Calculated properties

(101)-oriented Sr₂BiF₂ surface (I4/mmm), 11.6 Å thick / r²SCAN+SOC / surface energy 0.68 J m⁻²
Nb5Mo4 (I4/mmm), (110) surface, 20.4 Å film / DFT-r2SCAN / surface energy 2.59 J m⁻²
NaCa3Bi2H (Immm), (100) surface, 9.2 Å film / DFT-PBEsol / surface energy 0.83 J m⁻²
anatase TiO2 (I41/amd), (110) surface, 4.0 Å film / DFT (LDA) / surface energy 1.88 J m⁻² [lab value: TiO2 (anatase, I41/amd): mean surface energy 0.7 J/m²]
(11-20)-oriented Li₂UN₂ surface (P-3m1), 6.9 Å thick / PBEsol+D4 / surface energy 1.59 J m⁻²
(11-20)-oriented LiRuO₃ surface (R3c), 5.0 Å thick / MACE-MPA-0 (machine-learned potential) / surface energy 0.90 J m⁻²
(100)-oriented Al₃PAs₂ surface (C2), 17.8 Å thick / HISS (remark: doubtful: it includes the strain energy of another functional's geometry) / surface energy 0.98 J m⁻²
La2WMoC3 (Cm), (010) surface, 8.5 Å film / HISS (remark: doubtful: it includes the strain energy of another functional's geometry) / surface energy 1.64 J m⁻²
(110)-oriented Ta₂WCu surface (P4/mmm), 6.9 Å thick / EAM (force field) / surface energy 2.16 J m⁻²
(010)-oriented BaPtNiAl₅ surface (Imm2), 14.4 Å thick / DFT-HSE06 (remark: doubtful: it includes the strain energy of another functional's geometry) / surface energy 1.24 J m⁻²
(10-11)-oriented Li₄BaBi₂ surface (R-3m), 12.4 Å thick / DFT (LDA) (remark: doubtful: it includes the strain energy of another functional's geometry) / surface energy 0.49 J m⁻²
(10-10)-oriented MgLaZn surface (P-62m), 6.4 Å thick / DFT-r2SCAN / surface energy 1.03 J m⁻²
(10-10)-oriented MgYPd₄Sn₂ surface (R-3m), 4.0 Å thick / MACE-MPA-0 (machine-learned potential) / surface energy 1.02 J m⁻²
(100)-oriented Sr₂HfTe₄ surface (Pbam), 8.2 Å thick / DFT-r2SCAN / surface energy 0.58 J m⁻²
(001)-oriented CaScAuTe₃ surface (P2₁/m), 9.6 Å thick / DFT-r2SCAN (remark: doubtful: it includes the strain energy of another functional's geometry) / surface energy 0.19 J m⁻²
Cu₂O (copper(I) oxide) (Cmcm), (100)-oriented surface, 3.7 Å thick / HSE12s (remark: doubtful: it includes the strain energy of another functional's geometry) / surface energy 0.63 J m⁻²
(001)-oriented AgAs₂ surface (P2₁/c), 11.6 Å thick / rev-vdW-DF2 (remark: doubtful: it includes the strain energy of another functional's geometry) / surface energy 0.91 J m⁻²
(010)-oriented CdHgZn₃Te₅ surface (Cm), 6.6 Å thick / PET-OMAD-S (machine-learned potential) / surface energy 0.28 J m⁻²
(110)-oriented TaNb₁₀ surface (C2/m), 9.6 Å thick / PET-MAD-S 1.6 (machine-learned potential) / surface energy 2.57 J m⁻²
BaOsF6 (R-3), (11-20) surface, 11.2 Å film / AM05 (remark: doubtful: it includes the strain energy of another functional's geometry) / surface energy 0.25 J m⁻²
CaY2O2 (I4/mmm), (100) surface, 5.8 Å film / DFT (LDA) (remark: doubtful: it includes the strain energy of another functional's geometry) / surface energy 0.87 J m⁻²
(110)-oriented Hg₂SSe surface (I-42d), 8.5 Å thick / DFT-PBEsol / surface energy 0.21 J m⁻²
Sc5Ru4Ga (P4/mmm), (101) surface, 9.4 Å film / DFT-HSE06 (remark: doubtful: it includes the strain energy of another functional's geometry) / surface energy 2.15 J m⁻²
(010)-oriented Y₂Cr₂C₃ surface (C2/m), 6.7 Å thick / DFT-r2SCAN / surface energy 2.18 J m⁻²
HCoO2 (R-3m), (10-10) surface, 4.9 Å film / PET-MAD-S 1.6 (machine-learned potential) / surface energy 2.70 J m⁻²
trigonal Te (P3121), (0001) surface, 11.9 Å film / WC (remark: doubtful: it includes the strain energy of another functional's geometry) / surface energy 0.30 J m⁻²
(11-20)-oriented RbLi₂BiCl₆ surface (R-3), 9.9 Å thick / DFT-r2SCAN (remark: doubtful: the cell's symmetry or starting geometry may have kept it from a lower structure) / surface energy 0.20 J m⁻²
(100)-oriented RhNi₄Cu₄ surface (I4/mmm), 7.6 Å thick / DFT-HSE06 (remark: doubtful: it includes the strain energy of another functional's geometry) / surface energy 1.06 J m⁻²
(10-10)-oriented Mg₃ZrCu₄ surface (R-3m), 6.4 Å thick / HISS (remark: doubtful: it includes the strain energy of another functional's geometry) / surface energy 1.44 J m⁻²
(11-20)-oriented SnSi₃C₂Ge₂ surface (P3m1), 9.0 Å thick / MACE-MPA-0 (machine-learned potential) / surface energy 0.63 J m⁻²
ScPtAg (P4/nmm), (100) surface, 8.7 Å film / r²SCAN+SOC (remark: doubtful: it includes the strain energy of another functional's geometry) / surface energy 1.60 J m⁻²
(001)-oriented Sc₃Se surface (Cmcm), 8.5 Å thick / r²SCAN+D3(BJ)-ATM+SOC / surface energy 1.68 J m⁻²